| compound | space group | system | functional | remark | result |
|---|---|---|---|---|---|
| pristine RuAl(110) | - | surface Ru atom (bonded to 6 Al and 4 Ru, and to O of the adsorbate; level with the adsorbate-free surface's top heavy atom) beside intact adsorbed MoOCl4, at a coverage of 1.00/nm² | PBEsol ΔSCF on r²SCAN+rVV10 geometries | its lab check passed, but had no case like this; at best metastable, as a reacted form is lower | EB(Ru 3d5/2) − EB(substrate Ru 3d5/2) -0.13 eV |
| interstitial Cl in amorphous Ga2O3 | - | at a site where it rests at charge -1 as a chloride ion, with Cl bonded to Ga at 2.38 Å, Ga at 2.54 Å, Fermi level at the conduction band minimum, against ½Cl2 | DFT-HSE06 | a learned potential made the glass; not checked against measurements; one site in one model | formation energy at charge -1 -1.33 eV |
| short-circuited SrRuO3/BaTiO3/SrRuO3 (001) capacitor with a tetragonal P4mm film and SrO-terminated electrodes | - | 17 cation planes thick, ending in TiO2, cubic perovskite SrRuO3 strained to fit the film, abrupt single-domain model, with Zr in place of all the outermost cations at its top interface, polarized toward the top interface, planes counted from the interface that the polarization points away from | r²SCAN+rVV10 | not checked against measurements | cation ⟨q_Bader⟩ in cation layer 7 2.30 e; cation ⟨q_Bader⟩ in cation layer 8 1.56 e; cation ⟨q_Bader⟩ in cation layer 9 2.30 e; cation ⟨q_Bader⟩ in cation layer 10 1.56 e; cation ⟨q_Bader⟩ in cation layer 11 2.30 e; cation ⟨q_Bader⟩ in cation layer 12 1.56 e |
| the reaction Hf(N(CH3)2)2(NH)* → Hf(N(CH3)2)(NH)* + N(CH3)2* on Hf/N-terminated HfN(100) | - | - | rev-vdW-DF2 | this method missed its lab check; the program warned about an electronic state | transition-state energy relative to the adsorbed reactant 1.45 eV |
| reaction CuCl* → Cu* + Cl* on Al-terminated θ-CuAl2(001) precovered with 4.1 CH3 per nm² | - | periodic surface cell of 1.46 square nanometres | RPBE//rev-vdW-DF2 | this method puts whole depositions too far uphill; the surface itself rearranges; an adsorbed state may be short-lived; it may split as it lands; an adsorbed atom has sunk below the surface | reaction energy E_rxn, non-interacting separate adsorbates -0.62 eV |
| Ta2Se8I | I422 | r2SCAN-optimized geometry | r²SCAN + Boltzmann transport with a constant mean free path | not checked against measurements; without dispersion, so weakly bound layers or chains may lie too far apart | transverse Lorentz-force magnetoresistance Δρ/ρ (mean over three axes, B × MFP = 100 T nm) 4.7 %; transverse Lorentz-force magnetoresistance Δρ/ρ (mean over three axes, B × MFP = 1000 T nm) 54 %; orbital magnetoresistance with field parallel to current (average of three axes, B times mean free path = 100 T nm) 4.4 %; orbital magnetoresistance with field parallel to current (average of three axes, B times mean free path = 1000 T nm) 62 % |
| perovskite SrHfO3 | - | (001) film at -1% biaxial strain, space group P21/m, pseudocubic axes a ≤ b | DFT (LDA) | the same calculation in PBEsol on the r2SCAN+rVV10 structure missed its lab check | ε∞,aa 4.47; clamped-ion permittivity along the b axis 4.44; ε^∞_cc 4.49 |
| beta-SiC | - | Rh substituting for Si, chemical potentials referenced to the elemental phases | r²SCAN with HSE06 band edges | not checked against measurements | midgap formation energy 3.69 eV; thermodynamically stable charge state at EF = E_VBM + Eg/2 1 e |
| gaseous PMe2⁺ | - | singlet, cation of: dimethylphosphorus | ωB97X-D3(BJ) | - | phosphorus–carbon distance (centre to ligand) 1.771 Å; θ(C–P–C) 103 degrees |
| isolated slab with 3 metal-atom layers built from bulk P42/nmc ZrO2 in the (110) orientation | - | clean slab, indexed to a 3.6 × 3.6 × 5.2 Å bulk cell | r²SCAN+rVV10 | not checked against measurements; the film left that phase as it relaxed, and what it became depends on the search | excess stress per surface in the direction of the 5.08 Å cell edge (positive values tensile) 1.07 N/m; surface excess stress per side of the slab, at right angles to the 5.08 Å cell axis (negative if compressive) 2.14 N/m; abs. excess shear stress (per face, along the 5.08 Å cell axis) 0.03 N/m |
| amorphous Al2O3 with 7.2 OH per nm² | - | reaction [C2H3O2]* + WF6 → F* + [C2H3O2]WF5* at a full inhibitor layer of acetic acid (bound by AcOH + OH* → C2H3O2* + H2O; 5.4 per nm²), less one molecule per cell,, 1.11 nm² cell | HSE06-D3(BJ)//r²SCAN+rVV10 | not checked against measurements; one patch of a glass that a learned potential made; the reference layer relaxed to a lower form; the slab has a lower form | apparent activation energy relative to the separated reactants 0.22 eV; ETS − EIS, with the adsorbed state as initial state (IS) 0.80 eV; reaction energy from the separated reactants to the adsorbed products -0.03 eV |
| the gas-phase reaction InH2(OEt) → InH + EtOH | - | - | r²SCAN-D4//PBE0-D3(BJ) | not checked against measurements | ΔH^‡(298 K), single step 162.4 kJ/mol |
| reactant adduct in the vapor-phase ligand-exchange step Zn(C2H5)2 + Al(CH3)3 → Zn(C2H5)(CH3) + Al(C2H5)(CH3)2 | - | multiplicity = 1 | ωB97X-D3(BJ) | - | Al-C internuclear distance for the bond formed in going from reactants to products 2.29 Å; bond order (Mayer) of the Al–C bond formed on going from reactants to products 0.32 |
| MoF6* + H* → MoF5* + HF* on the Mo/N-terminated β-Mo2N(001) surface | - | - | harmonic transition-state theory on rev-vdW-DF2 | this method missed its lab check on barriers; the saddle has no imaginary mode on a rigid slab; a lower path, on which other bonds change too, may exist | log10 of the forward rate constant in s⁻¹ at 200 °C, per site at unit coverages -1.6; log10 of the forward rate constant in s⁻¹ at 300 °C, per site at unit coverages 0.5; log10 of the forward rate constant in s⁻¹ at 400 °C, per site at unit coverages 2.0 |
| gas-phase dissociation ZnEt2(OH2) → ZnEt2 + H2O | - | - | r²SCAN-D4//ωB97X-D3(BJ) | not checked against measurements | bond cleavage energy at 0 K 0.24 eV |
| the reaction SiClF3* → SiClF2* + F* on Si-terminated C49-TiSi2(021) (axes a < c < b) | - | - | optB88-vdW//rev-vdW-DF2 | not checked against measurements | reaction energy E_rxn, non-interacting separate adsorbates -0.46 eV |